Computed values

When Zn_Au in Au1 Ir2 Sc4 in R-3m (1/4 substitution) is calculated with r2SCAN+SOC, the substitution energy E_sub is 1.0 eV.
When a (100) slab of Au5 Ba2 Ga1 in I4mm (13.0 Å thin film) is calculated with HSE06 hybrid DFT (remark: doubtful: it includes the strain energy of another functional's geometry), the γ_surf is 0.6 J/m².
When a (100) film of SrScP (about 10 Å thick (on the ordered crystal's own axes), with Y for the outermost Sc) is calculated with DFT (PBEsol), the average nearest-neighbor distance is 2.799 Å, the thickness d from the bottommost to the topmost atom is 9.250 Å and the distance from a substituent to the closest unsubstituted atom of the slab is 2.680 Å.
We ran r2SCAN meta-GGA on the (100) surface of Sr2CeO4 in Pbam (15.2 Å film) and found that its electron affinity is 2.9 eV.
We ran HSE06 hybrid DFT on neutral V_Zn (site 3 of 3) in Cd5 S1 Se7 Zn3 in R3m (48-atom simulation cell) and found that its calculated energy gap between occupied and unoccupied states is 0.000 eV.
When a (001) slab of Nd1 Sb1 Te1 in P4/nmm (9.2 Å thin film) is calculated with r2SCAN+SOC (remark: doubtful: it includes the strain energy of another functional's geometry), the γ_surf is 0.0 J/m².
We ran r2SCAN meta-GGA on Ca1 Ru1 Sn1 in P4/nmm and found that its E_form is -0.5 eV atom⁻¹.
When a (11-20) slab of Au1 Lu1 Si1 in P-6m2 (6.4 Å thin film) is calculated with r2SCAN meta-GGA (remark: doubtful), the DOS near EF (about ±0.2 eV) is 0.326 states/eV per atom.
We ran TASK on Be1 Mg1 O4 Zn2 in I-42m and found that its strong optical absorption onset E_onset at 10 μm⁻¹ is 5.237 eV, its reflectivity R(λ = 589 nm) is 7.096 %, its index of refraction at 589 nm is 1.726, its 589 nm extinction coefficient is 0.000, its index of refraction at 193 nm is 1.828 and its 193 nm extinction coefficient is 0.227.
We ran DFT-LDA on the (11-20) surface of CaMg2AsSb in P3m1 (13.5 Å film) (remark: doubtful: it includes the strain energy of another functional's geometry) and found that its γ_surf is 0.8 J/m².
When a (110) slab of As2 Mn2 O7 in C2/m (10.4 Å thin film) is calculated with r2SCAN+rVV10 (remark: not the ground state), the total magnetic moment per atom is 0.9 μB per atom.
We ran MACE-MPA-0 (machine-learned potential) on neutral V_Ba in Ba1 Fe1 La2 S5 in I4/mcm (36-atom supercell, referenced to the pure elements) and found that its energy of formation is 4.8 eV.